Calculated properties

[r2SCAN on r2SCAN+rVV10 geometries] P-doped 2H-WS₂ (P63/mmc) with 1% of S sites substituted (3.7×10²⁰ cm⁻³), layered bulk, neutral dopants in a periodic supercell, undoped r2SCAN+rVV10 lattice parameters, without SOC (remark: not checked against measurements): relative band velocity at EF (doped/undoped, with the dopant-array band-folding correction) = 0.96, unfolded spectral weight at the Fermi level = 84 %, projection of the band onto P atoms at the Fermi surface = 3.9 %, site-projected band weight at the Fermi surface (replaced atom, before doping) = 0.3 %
[r2SCAN+rVV10] adsorbate-free Ru (0001) facet, S atom (in C6H5S; bonded to C, and to 2 Ru of the surface) of reacted PhSH (split into C6H5S (on Ru) and H (on Ru)), θ = 0.99 nm⁻² (remark: other products may be lower): S-C bond distance = 1.82 angstrom, closest S–Ru contact distance to the surface = 2.38 angstrom, length of the longest bond from sulfur to surface ruthenium = 2.41 angstrom, height h above the top non-H atom of the adsorbate-free slab = 2.0 angstrom
[r2SCAN+rVV10] clean germanium (001) 2×1 surface under an equibiaxial in-plane strain of −1.5%, reaction Si2H6(g) → Si2H5* + H* (dissociative adsorption) at the two atoms of one dimer (bare Ge and bare Ge), surface cell area 2.48 nm² (remark: this method missed its lab check on barriers): transition-state energy relative to the adsorbed state = 0.50 eV, transition-state energy relative to the separated reactants = -0.03 eV, reverse barrier height Eb,rev = 1.75 eV, overall energy barrier (largest rise from any state to a later one) = 0.50 eV
[HSE06 on r2SCAN geometries] amorphous InGaO_x (In/Ga = 1/5), Ga atom (bonded to 4 O; 3.42 Å from the defect) at interstitial H (charge +1; as a hydroxyl; nearest metals In at 2.4 Å, Ga at 2.5 Å, In at 2.6 Å, Ga at 3.0 Å and Ga at 3.4 Å) (remark: such values missed their lab check; a learned potential made the glass): ⁷¹Ga NMR quadrupolar coupling parameter C_Q = 16.5 MHz
[RPBE//rev-vdW-DF2] surface decomposition of RuCl₂(CO)₃* to RuCl(CO)₃* + Cl* on the Al termination of RuAl(100) (remark: it probably has a faster way to split; no saddle, as the path falls straight to the products): peak energy of the proposed reaction pathway with respect to the adsorbed reactant = 0.21 eV, barrier along the proposed path, relative to the gas-phase reactant = -3.02 eV
[r2SCAN+rVV10] gallium- and tantalum-codoped Hf₀.₅Zr₀.₅O₂, space group Pbcn (No. 60), cation-site fractions 6.25% Ga and 6.25% Ta, fully relaxed Hf₁₄Zr₁₄Ga₂Ta₂O₆₄ supercell, one special quasi-random structure (remark: not checked against measurements): energy relative to the polar orthorhombic Pca2_1 phase = 52.7 meV per formula unit
[ωB97M-V//ωB97X-D3(BJ)] the gas-phase dissociation InH2Et → InHEt + H (remark: not checked against measurements): BDE(0 K) = 3.04 eV
[ωB97M-V//r2SCAN+rVV10] GaN(10-10), with one NH2 on each top Ga and one H on each top N, reaction N-H* + GaMe3 → N-GaMe2* + CH4 (first ligand exchange), 0.99 nm² cell (remark: r2SCAN+rVV10 missed its lab check on barriers; a higher saddle may lie on the way): transition-state energy relative to the adsorbed state = 1.63 eV, transition-state energy relative to the separated reactants = 0.47 eV, reverse barrier from the adsorbed products = 1.98 eV, maximum uphill energy along the full pathway through desorption, from any state to any later one = 1.63 eV
[r2SCAN+rVV10] α-cristobalite SiO2(101) with 4.9 single silanols per nm², reaction O-Zr(C5H5)(NMe2)2* + NH2 → O-Zr(C5H5)(NMe2)(NMeCH2)* + NH3 (hydrogen abstraction by a radical; following O-H* + ZrCp(NMe2)3 → O-Zr(C5H5)(NMe2)2* + HNMe2; the grafted Zr is bonded to one O of the surface), 1.63 nm² cell (remark: no other adsorption site was searched): vibrational zero-point contribution to the adsorption energy ΔE_ads in the pre-reaction complex = 0.05 eV
[HSE06-D3(BJ)//r2SCAN+rVV10] amorphous Si3N4 with 4.3 NH2 and 4.3 NH per nm², reaction N-H* + Ru(dmpd)2 → N-Ru(dmpd)* + Hdmpd (Ru(dmpd)2 = bis(2,4-dimethylpentadienyl)ruthenium) at a full inhibitor layer of acetic acid (bound by AcOH + NH2* → C2H3O2* + NH3; 4.3 per nm²), 1.16 nm² cell (remark: not checked against measurements; a higher saddle may lie on the way; a spectator ligand has slipped on or left its metal; its edge-sharing tetrahedra may be unusually reactive; one patch of a glass that a learned potential made; the slab has a lower form): transition-state energy relative to the separated reactants = 2.89 eV, ΔE‡ (from the adsorbed state) = 3.66 eV, ΔE‡ shift of the TS level by the inhibitor (inhibited − uninhibited, best site on each) = 2.62 eV
[LAK on r2SCAN geometries] InGaZnO₄ in the amorphous phase, In atom (bonded to 6 O; 3.94 Å from the defect) at an O vacancy holding one H (charge +1; as H on metal; the missing O was bonded to 1 In, 2 Ga and 1 Zn; nearest metals Zn at 2.0 Å, Ga at 2.2 Å, In at 2.3 Å, Zn at 3.3 Å and Ga at 3.4 Å) (remark: such values missed their lab check, which had only other elements; a learned potential made the glass; includes a lasting rearrangement of the glass): ¹¹⁵In NMR quadrupolar coupling parameter C_Q = -185 MHz
[r2SCAN meta-GGA] beta-gallium(III) oxide, O vacancy next to an O vacancy (V_O–V_O), at O sites with 3 Ga neighbors (average 1.91 Å) and 4 Ga neighbors (average 2.01 Å), spin moment 1 μB in the +3 charge state and 0 μB in the +2 charge state, with the +2 charge state in a metastable structure (remark: one charge is never the lowest (negative U); the pair isn't bound at some charges; such values missed their lab check): emission FWHM at 0 K for electron capture in charge state +3 = 0.44 eV
[HSE06 hybrid DFT] tetragonal zirconium dioxide, substitutional Ba on the Zr site (Ba_Zr), μi = μi(pure element) for every species (remark: a hybrid suits this metal reservoir poorly; not checked against measurements): formation energy for EF in the middle of the band gap = 5.75 eV, most stable charge state with the Fermi level at midgap = -2 e, charge-state 0 formation energy (EF at the VB maximum) = 7.81 eV, charge-state -2 formation energy (EF at the VB maximum) = 11.49 eV
[rev-vdW-DF2] W(110) (clean surface), ordered monolayer of the sulfonic acid C8H18O3S (R-SO3H → RSO3* + ½ H2, R = octyl), areal density 3.54 nm⁻², 1-molecule supercell (remark: this kind of calculation missed its lab check; such tilts were far too large): tilt angle of the tails relative to the surface normal = 50 deg
[ωB97M-V/SMD//B3LYP-D4 with no outer waters] aqueous [NbOCl(OH)₄]²⁻ ion, S = 0 state in a distorted octahedral environment: net atomic charge of niobium from intrinsic atomic orbitals = 1.76 e, q_IAO(Cl ligand) = -0.81 e, mean IAO partial charge on the OH ligands = -0.55 e, q_IAO(O_oxo) = -0.77 e, IAO partial charge of the most positively charged hydrogen atom = 0.382 e
[a collision-limit estimate on CCSD(T)//PBE0-D3(BJ)] gas-phase reaction VOCl3 → VOCl2 + Cl (remark: not checked against measurements): log10 of an upper bound on the high-pressure rate constant in s⁻¹ at 200 °C = -17.6, log10 of an upper bound on the high-pressure rate constant in s⁻¹ at 300 °C = -11.5, log10 of an upper bound on the high-pressure rate constant in s⁻¹ at 400 °C = -7.2
[r2SCAN+rVV10] Cu(111) surface with an adatom, added Cu atom (originally bonded to 3 Cu) carrying 1 Cl and 1 PEt3, surface unit cell of 1.37 nm²: atoms-in-molecules (AIM) Bader charge of Cu = 0.27 e, total ligand charge from Bader analysis = -0.37 e, displacement of the Cu atom toward the vacuum = 0.11 angstrom, bond length from the Cu atom to its nearest bonded surface atom = 2.44 angstrom, remaining surface coordination of the Cu atom, ligands excluded = 3
[r2SCAN meta-GGA] interstitial La in a-Si:H with 10 at.% H, +3 charge state, Fermi level at the middle of the gap, averaged over supercells using the most stable site in each (remark: not checked against measurements; a learned potential made the glass; the glass settled further in some cells): solution energy referenced to bulk La = -0.92 eV, dissolution energy with respect to a free La atom = -4.85 eV
[DFT (PBEsol)] C-substituted α-PbO₂-type TiO₂ (1 C_Ti per 8 f.u.), at zero stress (remark: the same calculation in r2SCAN+rVV10 missed its lab check; these methods wrongly put other TiO2 phases below rutile; the α-PbO2-type cell's phonons weren't tested): relative phase energy E − E(rutile) = 25.8 meV per formula unit
[PBEsol on r2SCAN+rVV10 geometries] SrTiO₃/SrZrO₃ superlattice (perovskite structure, (111) orientation), 1/1 cation-layer stacking, stress-free, P21/c symmetry, apc ≤ bpc ≤ cpc (remark: not checked against measurements): avg. Sr Born effective charge (BEC, aa component) = 2.49 e, ⟨Z*bb⟩ of Sr = 2.54 e, average c-axis Born charge of strontium = 2.54 e, avg. Zr Born effective charge (BEC, aa component) = 6.49 e, ⟨Z*bb⟩ of Zr = 6.48 e, average c-axis Born charge of zirconium = 6.48 e
[harmonic transition-state theory on RPBE//rev-vdW-DF2] CCHCCHC(ads) → CCHC(ads) + CHC(ads) on TiSi(210) (Si termination, cell axes b < c < a) (remark: the barrier may be too low, as DFT didn't follow the whole path): log₁₀ of the forward rate constant kf (s⁻¹) at 200 °C = -0.1, log₁₀ of the forward rate constant kf (s⁻¹) at 300 °C = 2.2, log₁₀ of the forward rate constant kf (s⁻¹) at 400 °C = 3.9, base-10 logarithm of the per-site reverse rate constant in s⁻¹ at 300 °C and unit coverages = 5.3
[DFT (PBEsol)] Mo (molybdenum) [Im3̄m, #229], Mn impurity on the (110) surface, (5 4 1̄) vicinal without reconstruction, Mn adatoms on 11.5 Å wide terraces separated by steps running along [11̄1], Mn–Mn spacing 8.1 Å parallel to the steps: atomic magnetic moment of manganese = 3.5 Bohr magnetons
[r2SCAN+rVV10//rev-vdW-DF2] adsorbed layer of oxygen atoms on the Si termination of HfSi(210) (lattice constants a > c > b), 1.07 nm² surface supercell (remark: not checked against measurements): adlayer formation energy per adsorbate at 13.1/nm², with gas-phase O₂ as the reference state = -4.15 eV, adlayer formation energy per adsorbate at 15.0/nm², with gas-phase O₂ as the reference state = -4.12 eV
[HSE06 on r2SCAN+rVV10 geometries] freestanding HfO₂ membrane with (100) faces and 6 cation layers, derived from the polar oIII polymorph (Pca2_1), c as the polar axis, uptake of 2 H₂O per surface in a 25 Å² cell (remark: not checked against measurements; sensitive to the arrangement of H; the k-mesh can miss a band edge): EA (bulk band edge, mean of both faces) = 0.81 eV
[r2SCAN+rVV10] (0001) face of 4H-SiC with one hydrogen atom bonded to every surface silicon atom, etch step (*C)3SiH + NF2(g) → (*C)3Si• + NHF2(g) (NF2• taking H), 0.98 nm² supercell (remark: on the hexagonally stacked one of this polytype's two terraces): slab HOMO energy vs. vacuum after reaction, with any gas-phase product removed = -5.38 eV, E_LUMO − E_vac of the slab (after the step, any gaseous product desorbed) = -3.63 eV, Δμ⊥ per cell (outward positive, post-step minus pre-step surface, any gas product gone) = -0.01 e Å
[DFT-LDA] wurtzite GaN co-doped with Li (12.5% of cation sites) and Nb (12.5% of cation sites), fully relaxed Ga₃₆Li₆Nb₆N₄₈ supercell, one special quasi-random structure (remark: not checked against measurements): a-axis lattice constant = 3.220 angstrom, cell length c = 5.046 angstrom
[r2SCAN on r2SCAN+rVV10 geometries] bare Rh(111), O atom (bonded to 3 Rh of the surface) of reacted RuO4 (split into O3Ru (on Rh) and O (on Rh)), coverage 1.01 per nm² (remark: other products may be lower): net Bader charge of the oxygen atom in the ground state = -0.74 e, Bader charge on core-ionised O, counting the hole's positive charge = -0.61 e, extra electrons in the adsorbate's Bader volumes with the core hole relative to the ground state (overestimate of charge transfer) = 0.90
[r2SCAN ΔSCF] amorphous In-Zn oxide (In:Zn = 5:1), hydroxyl's O at interstitial H (charge +1) (remark: a learned potential made the glass): intersite spread in the chemical shift of the O 1s photoelectron binding energy (1σ, 8 sites) = 0.34 eV
[DFT (PBEsol)] Ni₃Si (trinickel silicide) [Pm3̄m, #221], substitutional Cl (Cl_Ni) in the off-centre configuration (remark: not checked against measurements): formation energy above that of the most favorable Cl site, at the Ni-rich extreme where the formation energy of a native defect falls to zero = 1.85 eV, formation energy above that of the most favorable Cl site, at the Si-rich extreme where the formation energy of a native defect falls to zero = 0.00 eV, E_f − E_f,min for Cl sites at mid-range chemical potentials = 0.65 eV
[rev-vdW-DF2] an antiparallel bilayer of SnS2 on GaSe in AbbA BaC stacking, sites lettered from the bottom, anions in capitals, strained to a common lattice (remark: not checked against measurements): valence band edge referenced to the upper vacuum level = -6.112 eV, E_CBM − E_vac (top side) = -5.569 eV
[ωB97M-V//ωB97X-D3(BJ)] the gas-phase abstraction Ir(EtCp)(chd) + CH3 → Ir(cyclo[CH2CHCHCHCHCH])(EtCp) + CH4, chd: 1,3-cyclohexadiene (remark: this method missed its lab check on activation energies): ΔH‡(298 K) relative to separated reactants on the doublet surface = 33.6 kJ mol⁻¹
[ωB97M-V/SMD//B3LYP-D4 with no outer waters] aqueous [Cu(C3H6NO2)(H2O)4]⁺, octahedral, doublet, ligand bound by 1 amine N and 1 carboxyl O; ligand, in any protonation state: β-alaninate: WBI(Cu–O_carboxyl) = 0.24, ligand amine N–Cu Wiberg bond order = 0.28, lowest Cu–OH2 Wiberg bond index = 0.06, maximum copper–water bond order (Wiberg) = 0.15